We ran r2SCAN+rVV10 on tricarbonyl(cycloheptatriene)molybdenum adsorbed on a full inhibitor layer of butylphosphonic acid (bound by BuPO3H2 → PC4H10O3* + ½ H2; 5.9 per nm²), less one molecule per cell, on bare Mo(110) (1.54 nm² cell) (remark: the reference layer relaxed to a lower form) and found that its shortest intermolecular H···H contact (molecule to inhibitor) is 2.10 Å, its precursor Mo height above the top non-hydrogen atom of the undisturbed layer is 3.1 Å and its total Bader charge of the adsorbed molecule is -0.18 e.
When bis(tert-butylimido)bis(dimethylamido)molybdenum adsorbed on a full inhibitor layer of butanethiol (bound by BuSH → C4H9S* + ½ H2; 5.6 per nm²) on clean (100) surface of TiN (in-plane cell area 1.78 nm²) is calculated with r2SCAN+rVV10 (remark: the reference layer relaxed to a lower form), the shortest intermolecular H···H contact (molecule to inhibitor) is 2.22 Å, the precursor Mo height above the top non-hydrogen atom of the undisturbed layer is 4.5 Å and the total Bader charge of the adsorbed molecule is 0.01 e.
When methoxo(methyl)bis(methylcyclopentadienyl)hafnium adsorbed on a full inhibitor layer of pyridine (bound by pyridine → C5H4N* + ½ H2; 4.7 per nm²) on bare W(110) surface (in-plane cell area 1.48 nm²) is calculated with r2SCAN+rVV10, the shortest intermolecular H···H contact (molecule to inhibitor) is 2.09 Å, the precursor Hf height above the top non-hydrogen atom of the undisturbed layer is 3.6 Å and the total Bader charge of the adsorbed molecule is 0.01 e.
We ran r2SCAN+rVV10 on bis(ethylcyclopentadienyl)ruthenium adsorbed on a full inhibitor layer of 1-hexyne (bound by BuCCH → C6H9* + ½ H2; 6.3 per nm²) on bare Ru(0001) (1.57 nm² cell) and found that its shortest intermolecular H···H contact (molecule to inhibitor) is 2.21 Å, its precursor Ru height above the top non-hydrogen atom of the undisturbed layer is 3.7 Å and its total Bader charge of the adsorbed molecule is 0.01 e.
When bis(ethylcyclopentadienyl)ruthenium adsorbed on a full inhibitor layer of diethyl sulfide (bound by Et2S → C4H9S* + ½ H2; 2.7 per nm²) on bare Cu(111) surface (in-plane cell area 1.48 nm²) is calculated with r2SCAN+rVV10, the shortest intermolecular H···H contact (molecule to inhibitor) is 2.26 Å, the precursor Ru height above the top non-hydrogen atom of the undisturbed layer is 3.2 Å and the total Bader charge of the adsorbed molecule is 0.00 e.